crystal; symmetry; case; functional; remark; ionization potential (IP) [eV]
Sn2Se3; Pnma; (001) slab, slab thickness = 7.1 Å; MS1; -; 5.57
Cd2HgS2Te; I-4m2; (100) surface, 8.6 Å film; vdW-DF3-opt1; -; 5.46
MgV2Cl6; C2/m; two-dimensional crystal, 1L nanosheet; SCAN+rVV10; not the ground state; 5.41
KLiHgF6; P312; (11-20) slab, slab thickness = 5.4 Å; r2SCAN+SOC; -; 8.08
BaCdOS; P63mc; (11-20) surface, 4.2 Å film; HISS; -; 5.55
VSe2; Cmce; two-dimensional crystal, 1L nanosheet; r2SCAN+D3(BJ); -; 5.89
Pb4SnS5; R-3m; (11-20) surface, 6.2 Å film; DFT-HSE06; -; 4.39
scheelite-type ScVO4; -; (001) slab, slab thickness = 7.9 Å; DFT-r2SCAN; -; 8.14
CaTi2WO8; C2/m; (100) surface, 3.5 Å film; DFT-r2SCAN; -; 5.25
La2CrO6; C2/c; (001) surface, 16.0 Å film; optB88-vdW; -; 5.26
Cs2PtHgBr6; I4/mmm; (100) slab, slab thickness = 3.9 Å; HSE12; -; 6.45
BaCuAs; I41md; (110) surface, 7.8 Å film; DFT-r2SCAN; -; 3.32
KMnF3; P21/m; (100) slab, slab thickness = 8.8 Å; DFT-HSE06; not the ground state; 5.53
orthorhombic AgInSe2; -; (100) slab, slab thickness = 14.6 Å; DFT-r2SCAN; -; 5.80
SrZnO2; Pnma; (010) surface, 8.3 Å film; HSE12; -; 5.29
Pt2SSe3; -; sheet; DFT-r2SCAN; doubtful; 6.19
Mg2TaN3; C2/m; (010) surface, 13.9 Å film; WC; -; 4.62
FeF2; C2/m; (110) slab, slab thickness = 12.0 Å; HISS; "not the ground state; doubtful: this k-mesh is coarse for a metal"; 6.43
Bi2Te2Se; P21/m; (001) surface, 11.9 Å film; HISS; -; 4.66
RaPo; Fm-3m; (110) surface, 12.9 Å film; TASK; -; 3.67
ordered SnS1.2Se0.8; C2/m; two-dimensional crystal, layer count 2; r2SCAN+D3(BJ)-ATM; -; 6.49
KTlAu2Te2; P-3m1; (11-20) slab, slab thickness = 4.7 Å; MS0; -; 4.09
YPSe4; P-1; two-dimensional crystal, 1L nanosheet; rVV10; -; 6.06
La3SnSb2; Immm; (100) slab, slab thickness = 9.0 Å; DFT-r2SCAN; -; 3.65